LaY₄Ag₅ (P4/mmm); DFT-r2SCAN; shortest Y–Ag bond length 3.09 angstrom; shortest La–Ag bond length 3.34 angstrom
Cd2PbSiAs4 (I-4); r²SCAN+rVV10; shortest Si–As bond length 2.36 angstrom; shortest Cd–As bond length 2.63 angstrom; shortest Pb–As bond length 2.71 angstrom
RuRhAlGe (F4̄3m); DFT-r2SCAN; shortest Rh–Al bond length 2.59 angstrom; shortest Ru–Al bond length 2.59 angstrom; shortest Ru–Ge bond length 2.59 angstrom
SrCaMgAl (F4̄3m); DFT-r2SCAN; shortest Ca–Mg bond length 3.41 angstrom; shortest Sr–Al bond length 3.41 angstrom; shortest Sr–Mg bond length 3.41 angstrom
MoSe₂Cl₁₂ (Fdd2); r²SCAN+U+rVV10; shortest Se–Cl bond length 2.17 angstrom; shortest Mo–Cl bond length 2.37 angstrom
Y₈C₃OSe₃ (R3̄m); DFT-r2SCAN; shortest Y–C bond length 2.50 angstrom; shortest Y–O bond length 2.58 angstrom; shortest Y–Se bond length 2.87 angstrom
Ra₂TcF₈ (C2/m); DFT-r2SCAN; shortest Tc–F bond length 1.92 angstrom; shortest Ra–F bond length 2.64 angstrom
CaSbF₆ (R3̄); DFT-r2SCAN; shortest Sb–F bond length 2.04 angstrom; shortest Ca–F bond length 2.26 angstrom
Ba2PbF8 (Cm); DFT-r2SCAN; shortest Pb–F bond length 2.08 angstrom; shortest Ba–F bond length 2.62 angstrom
CaAu₂Zn₅ (Immm); DFT-r2SCAN; shortest Au–Zn bond length 2.57 angstrom; shortest Ca–Au bond length 3.12 angstrom
Ba₃Ag₄As₄ (Immm); r²SCAN+rVV10; As–As nearest-neighbor distance 2.52 angstrom; shortest Ag–As bond length 2.75 angstrom; shortest Ba–Ag bond length 3.32 angstrom; shortest Ba–As bond length 3.35 angstrom
Ca2FePt4Ge3 (P-4m2); DFT-r2SCAN; shortest Pt–Ge bond length 2.42 angstrom; shortest Fe–Pt bond length 2.51 angstrom; shortest Ca–Pt bond length 3.19 angstrom
Ca₃MgAg₂ (P4/mmm); DFT-r2SCAN; shortest Ca–Ag bond length 3.17 angstrom; shortest Ca–Mg bond length 3.47 angstrom
Cs2NaFeH6 (P-3m1); DFT-r2SCAN; shortest Fe–H bond length 1.62 angstrom; shortest Na–H bond length 2.24 angstrom; shortest Cs–H bond length 3.08 angstrom
Sc₄Hf₄Zr (C2/m); DFT-r2SCAN; shortest Sc–Zr bond length 3.04 angstrom; shortest Sc–Hf bond length 3.05 angstrom; Hf–Hf nearest-neighbor distance 3.06 angstrom; Sc–Sc nearest-neighbor distance 3.06 angstrom
Cr₂GeVSe₆ (R3); DFT-r2SCAN; shortest Cr–Se bond length 2.51 angstrom; shortest V–Se bond length 2.54 angstrom; shortest Ge–Se bond length 2.61 angstrom
RbNiPu₂Se₄ (Cmcm); r²SCAN+rVV10; shortest Ni–Se bond length 2.40 angstrom; shortest Pu–Se bond length 2.84 angstrom; shortest Rb–Se bond length 3.36 angstrom
NiRh3Pt4 (I4/mmm); DFT-r2SCAN; shortest Ni–Pt bond length 2.70 angstrom; shortest Rh–Pt bond length 2.70 angstrom; Rh–Rh nearest-neighbor distance 2.72 angstrom
InAm₂NbO₇ (Imma); DFT-r2SCAN; shortest Nb–O bond length 1.98 angstrom; shortest In–O bond length 2.14 angstrom; shortest Am–O bond length 2.25 angstrom
RbLaCuSe₃ (Cmcm); r²SCAN+rVV10; shortest Cu–Se bond length 2.41 angstrom; shortest La–Se bond length 2.96 angstrom; shortest Rb–Se bond length 3.48 angstrom
AlTeBr (C2/m); r²SCAN+rVV10; shortest Al–Br bond length 2.27 angstrom; shortest Al–Te bond length 2.65 angstrom
RbNa2Si17 (Fd-3m); DFT-r2SCAN; Si–Si nearest-neighbor distance 2.36 angstrom; shortest Na–Si bond length 3.19 angstrom; shortest Rb–Si bond length 3.94 angstrom
La₂CoGe₃ (Fmmm); DFT-r2SCAN; shortest Co–Ge bond length 2.30 angstrom; shortest La–Co bond length 3.21 angstrom; shortest La–Ge bond length 3.23 angstrom
Ta₃V₃Sn₂ (Pmm2); DFT-r2SCAN; V–V nearest-neighbor distance 2.43 angstrom; shortest Ta–V bond length 2.52 angstrom; Ta–Ta nearest-neighbor distance 2.62 angstrom; shortest V–Sn bond length 2.83 angstrom; shortest Ta–Sn bond length 2.87 angstrom